Computed values

| Crystal | Space group | System | Functional | Electronic density of states near the Fermi level (within about 0.4 eV) [states/eV per atom] |
|---|---|---|---|---|
| Ni2HfCaC2 | P-4m2, tetragonal | - | DFT (LDA) | 0.466 |
| W2NbCN2 | P3m1, trigonal | neutral W-site vacancy (next to 3 C and 3 N), 24 atoms/cell | MS2 | 0.301 |
| MoW2Ge2Si4 | Fmm2, orthorhombic | neutral Ge antisite on the Si site (next to 4 Ge, 1 Mo, 1 Si and 4 W), 27 atoms/cell | DFT-PBEsol | 0.170 |
| TiPtSe4 | P-3m1 | neutral Se vacancy (next to 3 Ti), 24-atom cell | rVV10 | 0.452 |
| WN | P6_3mc, hexagonal | - | DFT (LDA) | 0.682 |
| ReMo3S8 | Pmm2, orthorhombic | - | DFT-PBE | 0.241 |
| Nb3B2 | P4/mbm, tetragonal | Hf replacing Nb (6-fold site), 1 of 18 replaced | DFT-PBEsol | 0.350 |
| TiHf5N6 | P-3m1, trigonal | C replacing N (site 2 of 3), C doping level: 16.7% | PBE+SOC | 0.302 |
| TaW2MoN4 | P-3m1 | Bi substituting for Ta, 1 in 4 | DFT-r2SCAN | 0.418 |
| Pt2ZrSe3Te3 | - | two-dimensional structure | DFT-PBEsol | 0.272 |
| Ni2YSi2 | I4/mmm, tetragonal | - | DFT-PBEsol | 0.600 |
| TaTiSi4 | Amm2, orthorhombic | - | DFT-PBEsol | 0.404 |
| marcasite-type NiAs2 | - | - | DFT (LDA) | 0.373 |
| Al2Mo3Nb3C4 | P-3m1, trigonal | - | DFT-PBEsol | 0.479 |
| TaHfC2 | P4/mmm, tetragonal | - | AM05 | 0.244 |
| Ni2PAs | C2/m, monoclinic | neutral As-site vacancy, 32 atoms/cell | DFT-PBEsol | 0.506 |